Computed values

* tetragonal Ni9PtFe2 (P4/mmm, no. 123), +2% [100] uniaxial strain: DFT-PBE net moment 0.97 μB per atom
* Ru3Si (Fm-3m): revPBE net moment 0.41 μB per atom
* MnSb2F12, 2D form: DFT-PBEsol net moment 0.33 μB per atom
* hexagonal VAlTe4 (P-6m2, no. 187): DFT (LDA) net moment 0.13 μB per atom